DFT results

formula; symmetry; method; remark; electron effective mass [electron masses]
cubic AsAuCaSr; F4̄3m; DFT-PBEsol; doubtful: the gap is so narrow that the bands may be inverted; 0.12